CoPd2Se4 [C2/m] by SCAN (remark: doubtful: it includes the strain energy of another functional's geometry) => formation energy -0.27 eV per atom